We ran r2SCAN+SOC on Cs4PdPtH4 (Cmmm, #65) and found that its effective mass of electrons is 0.70 m0.